formula	symmetry	system	method	remark	result
PtCu3	Pm-3m	-	r²SCAN	not checked against measurements	squared Drude plasma energy 46.4 eV²
B2 PdAl	Pm-3m	-	RPBE	not checked against measurements	squared Drude plasma energy 63.2 eV²
CrB-type scandium monosilicide	-	-	r²SCAN	not checked against measurements	squared Drude plasma energy (along a) 5.50 eV²; squared Drude plasma energy (along b) 8.55 eV²; squared Drude plasma energy (along c) 34.3 eV²
D022-TiGa₃	-	-	r²SCAN	not checked against measurements	squared Drude plasma energy (along a) 24.8 eV²; squared Drude plasma energy (along c) 20.2 eV²
ZrSi2-type LuGe₂	-	-	RPBE	not checked against measurements	squared Drude plasma energy (along a) 31.9 eV²; squared Drude plasma energy (along b) 17.7 eV²; squared Drude plasma energy (along c) 45.2 eV²
rock-salt LuS	Fm-3m	-	r2SCAN+SOC	not checked against measurements	squared Drude plasma energy 53.6 eV²
half-Heusler MgPdSb	-	-	RPBE	not checked against measurements	squared Drude plasma energy 34.6 eV²
Cu₃Al intermetallic	No. 59	with the a axis shorter than b	r²SCAN	not checked against measurements	squared Drude plasma energy (along a) 81.6 eV²; squared Drude plasma energy (along b) 58.0 eV²; squared Drude plasma energy (along c) 61.2 eV²
CaCu5-type YCu₅	-	-	r²SCAN	not checked against measurements	squared Drude plasma energy (along a) 24.1 eV²; squared Drude plasma energy (along c) 62.3 eV²
LiRhAl₂ intermetallic	No. 225	-	r²SCAN	not checked against measurements	squared Drude plasma energy 54.0 eV²
nickel disilicide	No. 225	-	r²SCAN	not checked against measurements	squared Drude plasma energy 28.7 eV²
ThCr2Si2-type YIr₂Si₂	-	-	r2SCAN+SOC	not checked against measurements	squared Drude plasma energy (along a) 14.1 eV²; squared Drude plasma energy (along c) 28.8 eV²
tantalum aluminum carbide Ta₃AlC₂	No. 194	-	r²SCAN	not checked against measurements	squared Drude plasma energy (along a) 3.28 eV²; squared Drude plasma energy (along c) 2.32 eV²
CsCl-type ScAl	-	-	r²SCAN	not checked against measurements	squared Drude plasma energy 13.4 eV²
LuRu intermetallic	No. 221	-	GGA-PBEsol	not checked against measurements	squared Drude plasma energy 52.6 eV²
NiAs-type IrSn	-	-	GGA-PBEsol	not checked against measurements	squared Drude plasma energy (along a) 46.8 eV²; squared Drude plasma energy (along c) 26.7 eV²
B2 ruthenium monoaluminide	-	-	GGA-PBEsol	not checked against measurements	squared Drude plasma energy 62.2 eV²
CaCo2Si2	I4/mmm	-	r²SCAN	not checked against measurements	squared Drude plasma energy (along a) 13.6 eV²; squared Drude plasma energy (along c) 23.8 eV²
SrCu₂Ga intermetallic	No. 166	-	RPBE	not checked against measurements	squared Drude plasma energy (along a) 44.9 eV²; squared Drude plasma energy (along c) 8.28 eV²
MgAg₂Zn intermetallic	No. 225	-	r2SCAN+SOC	not checked against measurements	squared Drude plasma energy 79.1 eV²
CsCl-type AgZn	-	-	GGA-PBEsol	not checked against measurements	squared Drude plasma energy 91.1 eV²
D022 titanium trialuminide	-	D022 structure	RPBE	not checked against measurements	squared Drude plasma energy (along a) 18.4 eV²; squared Drude plasma energy (along c) 15.3 eV²
ScGe2	Cmcm	-	RPBE	not checked against measurements	squared Drude plasma energy (along a) 27.8 eV²; squared Drude plasma energy (along b) 19.1 eV²; squared Drude plasma energy (along c) 40.2 eV²
Li₂PtIn intermetallic	No. 216	-	RPBE	not checked against measurements	squared Drude plasma energy 45.6 eV²
nickel monosilicide	No. 59	with the a axis shorter than b	r²SCAN	not checked against measurements	squared Drude plasma energy (along a) 24.5 eV²; squared Drude plasma energy (along b) 23.2 eV²; squared Drude plasma energy (along c) 29.9 eV²
L12 NbRh₃	-	-	RPBE	not checked against measurements	squared Drude plasma energy 30.1 eV²
Mg2Cu	Fddd	with a the shortest axis and c the longest	r²SCAN	not checked against measurements	squared Drude plasma energy (along a) 39.6 eV²; squared Drude plasma energy (along b) 31.8 eV²; squared Drude plasma energy (along c) 27.2 eV²
rhodium monoboride	No. 194	-	RPBE	not checked against measurements	squared Drude plasma energy (along a) 19.3 eV²; squared Drude plasma energy (along c) 25.3 eV²
B2 ScPd	-	-	RPBE	not checked against measurements	squared Drude plasma energy 40.2 eV²
Ta	Im-3m	-	r2SCAN+SOC	not checked against measurements	squared Drude plasma energy 75.7 eV²
FeB-type hafnium monosilicide	No. 62	-	r2SCAN+SOC	not checked against measurements	squared Drude plasma energy (along a) 6.00 eV²; squared Drude plasma energy (along b) 6.89 eV²; squared Drude plasma energy (along c) 5.01 eV²
YAu₂ intermetallic	No. 139	-	r2SCAN+SOC	not checked against measurements	squared Drude plasma energy (along a) 22.5 eV²; squared Drude plasma energy (along c) 23.8 eV²